Q: What does r2SCAN+rVV10//rev-vdW-DF2 give for the reaction Me-amd* + H2O2* → HMe-amd* + OOH* on Rh(111) (HMe-amd: N,N'-dimethylacetamidine, Me-amd: N,N'-dimethylacetamidinate) (remark: not checked against measurements; a bond is so stretched that an adsorbate may be little more than its pieces; the slab's lower magnetic state isn't used)?
A: The reaction energy (each species adsorbed separately) is -0.18 eV.

Task: estimate the ωB97X-D3(BJ) result for an intermediate species in the vapor-phase ligand exchange of MoO₂I₂ with BH₃ producing MoH(O)₂I and BH₂I (singlet, whose only reacting bonds are the old Mo-I and the new Mo-H, off the path).
Answer: B-I distance (bond that the reaction forms) 3.89 Å and B-I Mayer bond order (bond that the reaction forms) 0.00

Q: What does r2SCAN give for the Ir_{Al} defect in alpha-Al₂O₃ in R3̄c (charge 0) (remark: such values missed their lab check, which had only other elements)?
A: The initial-state Al 2p binding-energy shift from the perfect crystal (one atom 2.6 Å from the defect's centre) is 0.31 eV, the initial-state Al 2p binding-energy shift from the perfect crystal (mean over 3 atoms 2.8 Å from the defect's centre) is 0.04 eV and the initial-state Al 2p binding-energy shift from the perfect crystal (mean over 2 atoms 3.3 Å from the defect's centre) is -0.11 eV.

Q: What does RPBE//rev-vdW-DF2 give for the reaction Ta(N(CH3)2)5(g) + 3/2 [Al(N(CH3)2)3]2(g) → Al3Ta(s) + 9/2 HN(CH3)2(g) + 19/2 CH3NCH2(g) + 5/2 H2(g) (remark: this method missed its lab check, putting depositions too far uphill)?
A: The electronic reaction energy is 10.63 eV, the reaction free energy with each gas at 1 bar (200 °C) is -1.62 eV, the reaction free energy with each gas at 1 bar (300 °C) is -3.88 eV and the reaction free energy with each gas at 1 bar (400 °C) is -6.13 eV.

Q: What does PBEsol on HSE06 geometries give for Sb on N's site in wurtzite GaN in P63mc (charge +1, spin 1/2, about C1 symmetry, nucleus: Ga with 4 N at 1.92 to 1.96 Å, 5.01 Å from the atom with the most spin) (remark: the isotropic part lacks core polarization)?
A: The isotropic ⁶⁹Ga hyperfine coupling a is 19.9 MHz and the axial ⁶⁹Ga hyperfine coupling b (A∥ = a + 2b) is 4.43 MHz.

Task: estimate the HSE06 result for F on O's site next to a vacancy of O in monoclinic HfO2 in P21/c (charge 0, spin 1/2, on the O site with 4 Hf at a mean 2.20 Å and the O site with 3 Hf at a mean 2.08 Å, about C1 symmetry, nucleus: Hf with 5 O at 2.09 to 2.22 Å and 1 F at 2.21 Å, with the most spin).
Answer: net spin on the atom (in its Voronoi cell) 0.346 electrons, net s spin on the atom (in its PAW sphere) 0.002 electrons, net p spin on the atom (in its PAW sphere) 0.004 electrons and net d spin on the atom (in its PAW sphere) 0.260 electrons

Task: estimate the transition-state theory on r2SCAN+rVV10 result for RuO4 adsorbed on a full inhibitor layer of thiophene (bound by thiophene → C4H3S* + ½ H2; 3.9 per nm²) on TiN (100), bare (1.78 nm² cell, gas at 10 Pa) (remark: not checked against measurements; its electronic state is in doubt; with estimated vibrations).
Answer: log10 of the equilibrium fractional coverage by the intact molecule, ignoring reactions (250 °C) 0.0

Task: estimate the LAK + Boltzmann transport with a constant relaxation time result for Na3Pt4Ge4 in I-43m (r2SCAN structure) (remark: the same calculation in r2SCAN missed its lab check on Hall coefficients for a constant mean free path).
Answer: ordinary weak-field Hall coefficient at 295 K (negative if electron-like) 2.24 ×10⁻¹⁰ m³/C